First-principles data

formula, case, theory, remark, stable charge with the Fermi level at the VBM of Si0.75Ge0.25 [e], stable charge with the Fermi level at the CBM of Si0.75Ge0.25 [e]
Te on Si's site near the interface of pseudomorphic Si0.75Ge0.25 on Si(001), "2.1 Å deep in Si0.75Ge0.25, measured from interface 1, 4-fold coordinated by Si", HSE06, one site in one model; shallow levels aren't counted; includes a wider rearrangement of the stack, 2, 0.00
sulfur on the silicon site near the interface of HfO2/SiO2 on Si0.75Ge0.25(001) strained to silicon, "2.5 Å deep in Si0.75Ge0.25, from interface 1 at its top (001) face bordering SiO2", HSE06, one site in one model; shallow levels aren't counted; includes a wider rearrangement of the stack, 2, 0.00
vacant Ge site near the interface between a SiO2 layer and the underlying Si0.75Ge0.25(110) held at the in-plane lattice constant of Si, "z = 8.7 Å into Si0.75Ge0.25, with z = 0 at interface 1, site surrounded by 2 Ge and 2 Si nearest neighbours", r2SCAN, one site in one model; shallow levels aren't counted, 0.00, -1